First-principles data

## OH-covered amorphous SiO2 (4.1 nm⁻²), etch step (*O)2SiF(OH) + HF(g) + HF(g) → (*O)SiF2(OH) + *OH + HF(g) (HF breaking the Si-O back bond, with a second HF as the proton's relay), at a site where one Si atom starts bonded to F at 1.59, O at 1.59, O at 1.61, O at 1.63 Å, 1.45 nm² cell
RPBE//r2SCAN+rVV10 results
remark: not checked against measurements; one patch of a glass that a learned potential made; one site of one small amorphous model; the reference surface relaxed to a lower form; the surface is metastable, as it has a lower form
joint adsorption energy of both molecules prior to reaction, with negative values for bound states: -0.37 eV
overall reaction energy, separated reactants to separated products: 0.09 eV
lowest reaction energy found among the sites, separated reactants to separated products: -0.55 eV
ΔE_rxn (separated reactants → adsorbed products, before desorption): -0.26 eV